Within LDA (VWN), ZrTiNi2Ge4 in P4mm (at 20 GPa) is found to have a theoretical E_gap of 0.0 eV.
HgBe3S2Se2 in #25 was studied in DFT-PBEsol, where its K0 equals 78 GPa.
Within DFT (LDA), YAsO2F2 in #115 is found to have a cell volume per atom of 12 Å^3/atom.
In2PbBr2I2 in #12 (+2.4% biaxial strain in the (100) plane, other dimensions held) was studied in M05, where its theoretical lowest direct band-gap energy E_dir equals 3.234 eV.
Within PET-OMat-S (machine-learned potential), Pd8Ga intermetallic in #139 is found to have a softest optical mode frequency at q = 0 (negative if unstable) of 100.3 cm-1.
Within PET-OMat-S (machine-learned potential), the hafnium zirconium niobium nitride HfZrNbN3 in #186 is found to have a Hill shear modulus of 143.5 GPa, a Hill Young's modulus EH of 364.2 GPa, an elastic constant C11 of 480.8 GPa, an elastic constant C12 of 157.1 GPa, an elastic constant C13 of 148.4 GPa and an elastic constant C33 of 493.9 GPa.
Within DFT-HSE06, Sn2Pb3S3Se2 in #166 is found to have a cell volume per atom of 27 Å^3/atom.
Within PET-MAD-S 1.6+D3(BJ) (machine-learned potential), Au2TiF6 in P-31m (on the lattice of Ag2TiF6) is found to have a softest optical mode frequency at q = 0 (negative if unstable) of -67.97 cm-1.
Within r²SCAN+SOC, Pd7Zn in I4/mmm is found to have an E_form of -0.2 eV/atom.
Sn3Pt2S8Se2 in #156 was studied in rVV10 (remark: without LO-TO splitting), where its highest optical phonon frequency at Γ equals 330 cm-1.
Within DFT-PBEsol, Cu3VS3Se in #160 (-0.75% uniaxial strain along [11-20]) is found to have a cell volume per atom of 19 Å^3/atom.
FeCuO in P4/nmm was studied in DFT-PBEsol (remark: not the ground state), where its ρ_calc equals 7.317 g cm⁻³.